{"formula": "Ti8Si2C3N3", "sg": "P-3m1", "xc": "MACE-MPA-0 (machine-learned potential)", "enthalpy of formation [eV atom⁻¹]": -1.19}
{"formula": "BiPd3Hf3Sb2", "sg": "#189", "xc": "PET-OMat-S (machine-learned potential)", "enthalpy of formation [eV atom⁻¹]": -0.44}
{"formula": "Bi2NbCaO8", "sg": "#65", "xc": "r²SCAN", "enthalpy of formation [eV atom⁻¹]": -1.93}
{"formula": "CrMg2SrN4", "sg": "#31", "xc": "r²SCAN", "enthalpy of formation [eV atom⁻¹]": -0.91}